DFT results

Within DFT (r2SCAN), Sc4Pt2Ag in R-3m is found to have a reflectance dip wavelength of 400 nm and a R at the reflectance dip of 30 %.
Within r2SCAN+rVV10, La4PPtSe2 in No. 10 is found to have a reflectance dip wavelength of 620 nm and a R at the reflectance dip of 17 %.
Mg2NbRh3 in P4/mmm was studied in DFT (r2SCAN), where its reflectance dip wavelength equals 600 nm and its R at the reflectance dip equals 49 %.
CrGa2Sc6 in No. 189 was studied in DFT (r2SCAN), where its reflectance dip wavelength equals 450 nm and its R at the reflectance dip equals 39 %.
Within DFT (r2SCAN), BTaV in No. 62 is found to have a reflectance dip wavelength of 410 nm and a R at the reflectance dip of 46 %.
PPdSr in No. 194 was studied in DFT (r2SCAN), where its reflectance dip wavelength equals 470 nm and its R at the reflectance dip equals 41 %.
Within DFT (r2SCAN), Mg4Pd2GeSi in P-6m2 is found to have a reflectance dip wavelength of 420 nm and a R at the reflectance dip of 47 %.
CdF6MoTl2 in No. 225 was studied in r2SCAN+U, where its reflectance dip wavelength equals 460 nm and its R at the reflectance dip equals 2 %.
Ga2MgPt2Sr in No. 164 was studied in DFT (r2SCAN), where its reflectance dip wavelength equals 400 nm and its R at the reflectance dip equals 40 %.
Within DFT (r2SCAN), HfZrMoNi in F-43m is found to have a reflectance dip wavelength of 410 nm and a R at the reflectance dip of 44 %.
Within DFT (r2SCAN), RhSiTi in No. 189 is found to have a reflectance dip wavelength of 520 nm and a R at the reflectance dip of 48 %.
Ca2Ge4NiZn3 in No. 115 was studied in DFT (r2SCAN), where its reflectance dip wavelength equals 560 nm and its R at the reflectance dip equals 47 %.
Ag2Cl5I2 in No. 12 was studied in r2SCAN+rVV10, where its reflectance dip wavelength equals 500 nm and its R at the reflectance dip equals 11 %.
Within DFT (r2SCAN), ScNi4Cd in F-43m is found to have a reflectance dip wavelength of 410 nm and a R at the reflectance dip of 43 %.
Al2GaRh in No. 63 was studied in DFT (r2SCAN), where its reflectance dip wavelength equals 500 nm and its R at the reflectance dip equals 49 %.
Within DFT (r2SCAN), Ac4Rh3 in No. 12 is found to have a reflectance dip wavelength of 690 nm and a R at the reflectance dip of 48 %.